Calculated properties

## clean GaAs(110) surface, N atom (bonded to 2 C, and to Ga of the surface) of intact adsorbed Sn(NMe2)4, adsorbate coverage of 0.74 per nm²
r²SCAN ΔSCF on r²SCAN+rVV10 geometries results
remark: its lab check passed, but had no case like this; partly dissociated, with a bond stretched by over 18%
N 1s binding energy (referenced to the vacuum level of the adsorbate-free surface, calibrated to one measured line): 403.04 eV

## bare (-111) surface of monoclinic ZrO2, N atom (bonded to 2 C and Si, and to Zr of the surface; one of 2 alike) of intact adsorbed SiH(NMe2)3, adsorbate coverage of 0.75 per nm²
r²SCAN ΔSCF on r²SCAN+rVV10 geometries results
remark: its lab check passed, but had no case like this
N 1s binding energy (referenced to the vacuum level of the adsorbate-free surface, calibrated to one measured line): 402.93 eV

## bare β-Si3N4(0001), N atom (in C6H17N2Si; bonded to 2 C and Si, and to Si of the surface; N-C 1.50 Å, N-Si 2.06 Å, N-surface Si 1.81 Å) of reacted SiMe2(NMe2)2 (split into C6H17N2Si (on N and Si) and H (on N)), coverage 0.67 per nm²
PBEsol ΔSCF on r²SCAN+rVV10 geometries results
remark: its lab check passed, but had no case like this; the surface is metastable, as it has a lower form; other products may be lower
N 1s binding energy (referenced to the vacuum level of the adsorbate-free surface, calibrated to one measured line): 405.89 eV
ΔE_B(N 1s) relative to the substrate line: 3.07 eV

## AlN(10-10) slab with each top Al terminated by a single NH2 and each top N by a single H, surface N atom (bonded to 2 H and Al, and to Al of the adsorbate; 0.1 Å above the adsorbate-free surface's top heavy atom; one of 2 alike) beside intact adsorbed AlCl3, adsorbate coverage of 1.08 per nm²
PBEsol ΔSCF on r²SCAN+rVV10 geometries results
remark: its lab check passed, but had no case like this
N 1s binding energy (referenced to the vacuum level of the adsorbate-free surface, calibrated to one measured line): 403.15 eV
ΔE_B(N 1s) relative to the substrate line: 2.21 eV

## clean C54-TiSi2(001), N atom (bonded to 2 C and W, and to Ti of the surface) of intact adsorbed W(NtBu)2(NMe2)2, adsorbate coverage of 0.64 per nm²
r²SCAN ΔSCF on r²SCAN+rVV10 geometries results
remark: its lab check passed, but had no case like this; the thin slab distorts; the surface is metastable, as it has a lower form; partly dissociated, with a bond stretched by over 18%; a bond of the surface opens
E_B(N 1s) (E_F = 0, calibrated to one experimental line): 397.95 eV

## fully NH-covered TiN(111), with NH on the N sites that continue the bulk lattice, surface N atom (bonded to 3 Ti, and to C of the adsorbate; 0.2 Å above the adsorbate-free surface's top heavy atom) beside intact adsorbed CO, adsorbate coverage of 1.08 per nm²
r²SCAN ΔSCF on r²SCAN+rVV10 geometries results
remark: its lab check passed, but had no case like this; an idealized termination; a bond of the surface opens
E_B(N 1s) (E_F = 0, calibrated to one experimental line): 399.33 eV
ΔE_B(N 1s) relative to the substrate line: 2.11 eV
initial-state contribution to the N 1s core-level shift relative to the substrate peak: 0.74 eV
core-hole screening contribution to the N 1s BE shift relative to the substrate signal: 1.37 eV

## monoclinic HfO2(010) between TiN(001) electrodes with 7.5 more O per nm², N atom (bonded to 4 Ti at 2.02 to 2.17 Å and 1 Al at 2.06 Å; bonded to the added Al; 0.3 Å into the electrode from the electrode's outer plane) at Al on Ti's site (in the electrode's outer plane) in a stack
PBEsol ΔSCF on r²SCAN geometries results
remark: atoms' shifts narrowly missed their lab check; one small model of the interface
N 1s core-electron binding energy (CEBE) from the Fermi level, with one-line calibration to experiment: 396.36 eV
ΔBE of N 1s (reference: mean line inside the electrode, defect absent): -0.93 eV
nitrogen 1s chemical shift excluding final-state screening, referred to the average photoemission line inside the electrode when the defect is not present: -0.98 eV
final-state (FS) part of the nitrogen 1s photoemission shift from the average line inside the electrode before the defect is introduced: 0.05 eV

## distorted cubic TaN(100) without adsorbates, N atom (bonded to 2 C and Hf, and to Ta of the surface; N-C 1.47 to 1.48 Å, N-Hf 2.13 Å, N-surface Ta 2.37 Å) of intact adsorbed Hf(NEtMe)4, adsorbate coverage of 0.65 per nm²
r²SCAN ΔSCF on r²SCAN+rVV10 geometries results
remark: its lab check passed, but had no case like this; the thin slab distorts; the surface is metastable, as it has a lower form; the slab is probably too thin, so it may be 0.4 eV off; the hole is probably overscreened in this small cell
E_B(N 1s) (E_F = 0, calibrated to one experimental line): 399.80 eV
ΔE_B(N 1s) relative to the substrate line: 1.37 eV
core-hole screening contribution to the N 1s BE shift relative to the substrate signal: 1.16 eV

## adsorbate-free Mo (110) facet, N atom (bonded to 2 C and Mo, and to Mo of the surface; one of 2 alike) of intact adsorbed Mo(NtBu)2(NMe2)2, adsorbate coverage of 0.65 per nm²
r²SCAN ΔSCF on r²SCAN+rVV10 geometries results
remark: its lab check passed, but had no case like this; at best metastable, as a reacted form is lower
E_B(N 1s) (E_F = 0, calibrated to one experimental line): 398.54 eV

## adsorbate-free Cu (100) facet, N atom (in C6H16NSi; bonded to 2 C and Si) of reacted SiH3(NiPr2) (split into C6H16NSi (on Cu) and H (on Cu)), adsorbate coverage of 0.99 per nm²
r²SCAN ΔSCF on r²SCAN+rVV10 geometries results
remark: its lab check passed, but had no case like this; other products may be lower
E_B(N 1s) (E_F = 0, calibrated to one experimental line): 397.92 eV

## bare wurtzite ZnO(10-10), N atom (in H3N2; bonded to 2 H and N, and to Zn of the surface) of the adsorbed product of the step N2H4 → NHNH2* + H* (N2H4 dissociates at a bond to H), coverage 0.75 per nm²
r²SCAN ΔSCF on r²SCAN+rVV10 geometries results
remark: the product may have lower forms
N 1s binding energy (referenced to the vacuum level of the adsorbate-free surface, calibrated to one measured line): 405.49 eV

## α-cristobalite SiO2(101) slab with single (Q3) silanols at a coverage of 4.9 nm⁻², N atom (in CuH3N2; bonded to 2 H and N; donating an H bond to O) of the adsorbed product of the step O-Cu(hfac)* + N2H4 → O-Cu(NHNH2)* + Hhfac (earlier: Cu(hfac)2 binds at O-H and loses hfac as Hhfac), adsorbate coverage of 0.61 per nm²
r²SCAN ΔSCF on r²SCAN+rVV10 geometries results
remark: its lab check passed, but had no case like this; the product may have lower forms
N 1s binding energy (referenced to the vacuum level of the adsorbate-free surface, calibrated to one measured line): 406.30 eV

## bare Ta(110), N atom (in C6H18N3Ti; bonded to 2 C and Ti, and to Ta of the surface; one of 2 alike) of the adsorbed product of the step Ti(NMe2)4 → Ti(NMe2)3* + NMe2*, coverage 0.81 per nm²
RPBE ΔSCF on r²SCAN+rVV10 geometries results
remark: its lab check passed, but had no case like this; the product may have lower forms
E_B(N 1s) (E_F = 0, calibrated to one experimental line): 398.60 eV

## hydroxyl-terminated beta-Ga2O3 (010) surface carrying 5.8 OH/nm² at terminal sites and 5.8 OH/nm² at bridging sites, N atom (in C8H26HfN4; bonded to H, 2 C and Hf; donating an H bond to O; one of 2 alike) of reacted Hf(NMe2)4 (turned into C8H26HfN4 (with H2 from the slab, on O)), adsorbate coverage of 0.73 per nm²
PBEsol ΔSCF on r²SCAN+rVV10 geometries results
remark: its lab check passed, but had no case like this; other products may be lower
N 1s binding energy (referenced to the vacuum level of the adsorbate-free surface, calibrated to one measured line): 404.67 eV

## OH-terminated bixbyite In2O3(111) with a bridging OH density of 3.4 nm⁻², N atom (in C6H18N3Ti; bonded to 2 C and Ti, and to In of the surface; one of 2 alike) of the adsorbed product of the step O-H* + Ti(NMe2)4 → O-Ti(NMe2)3* + HNMe2, adsorbate coverage of 0.56 per nm²
r²SCAN ΔSCF on r²SCAN+rVV10 geometries results
remark: its lab check passed, but had no case like this; the product may have lower forms
N 1s binding energy (referenced to the vacuum level of the adsorbate-free surface, calibrated to one measured line): 402.36 eV

## clean GaN(10-10) surface, surface N atom (bonded to 3 Ga, and to C of the adsorbate; 0.1 Å below the adsorbate-free surface's top heavy atom) beside intact adsorbed CoCp(CO)2, adsorbate coverage of 1.01 per nm²
HSE06 ΔSCF on r²SCAN+rVV10 geometries results
remark: its lab check passed, but had no case like this
N 1s binding energy (referenced to the vacuum level of the adsorbate-free surface, calibrated to one measured line): 402.67 eV
ΔE_B(N 1s) relative to the substrate line: 0.88 eV